Simulation summary

1. bare Si₀.₅Ge₀.₅(100) slab with surface dimers buckled in a p(2 × 2) pattern, C atom (in C6H18N3Sn; bonded to 3 H and N; one of 6 alike) of reacted Sn(NMe2)4 (split into C6H18N3Sn (on Ge and Si) and C2H6N (on Si)), coverage 0.82 per nm²: r2SCAN+rVV10 (remark: one random arrangement of the alloy; other products may be lower) shortest bond length C-H 1.09 Å, longest bond length C-H 1.11 Å, bond length C-N 1.44 Å, height above the adsorbate-free surface's top heavy atom 1.6 Å
2. surface-hydroxylated (0001) α-Al₂O₃ (areal density of bridging OH = 15.3 nm⁻²), C atom (in a molecule with no bond to the surface; bonded to 2 H, C and Si) of intact adsorbed (3-aminopropyl)triethoxysilane, coverage 0.73 per nm²: r2SCAN+rVV10 shortest bond length C-H 1.09 Å, longest bond length C-H 1.10 Å, bond length C-C 1.54 Å, bond length C-Si 1.85 Å, height above the adsorbate-free surface's top heavy atom 3.1 Å
3. 1 ML H(fcc)/Ru(0001), C atom (in a molecule with no bond to the surface; bonded to 2 H, N and C; one of 2 alike) of intact adsorbed SiMe3(NEt2), coverage 0.99 per nm²: r2SCAN+rVV10 (remark: at best metastable, as a reacted form is lower) shortest bond length C-H 1.09 Å, longest bond length C-H 1.11 Å, bond length C-N 1.44 Å, bond length C-C 1.52 Å, height above the adsorbate-free surface's top heavy atom 3.7 Å
4. bare Co(0001), C atom (bonded to 2 H and 2 C; one of 2 alike) of intact adsorbed (benzene)(1,3-cyclohexadiene)ruthenium, coverage 1.19 per nm²: r2SCAN+rVV10 (remark: partly dissociated, with a bond stretched by over 18%) shortest bond length C-H 1.09 Å, longest bond length C-H 1.10 Å, shortest bond length C-C 1.54 Å, longest bond length C-C 1.55 Å, height above the adsorbate-free surface's top heavy atom 4.1 Å
5. bare W(110) surface, C atom (in C2H6N; bonded to 3 H and N; one of 2 alike) of the adsorbed product of the step Ta(NMe2)5 → Ta(NMe2)4* + NMe2*, coverage 0.88 per nm²: r2SCAN+rVV10 (remark: the product may have lower forms) shortest bond length C-H 1.09 Å, longest bond length C-H 1.10 Å, bond length C-N 1.46 Å, height above the adsorbate-free surface's top heavy atom 2.8 Å
6. clean β-Si₃N₄(0001) surface, C atom (bonded to 2 H, C and Al, and to Si of the surface) of intact adsorbed AlEt3, coverage 0.67 per nm²: r2SCAN+rVV10 (remark: the surface is metastable, as it has a lower form; at best metastable, as a reacted form is lower) shortest bond length C-H 1.10 Å, longest bond length C-H 1.11 Å, bond length C-C 1.53 Å, bond length C-Al 2.29 Å, bond length C-Si (to the surface) 1.90 Å, height above the adsorbate-free surface's top heavy atom 1.4 Å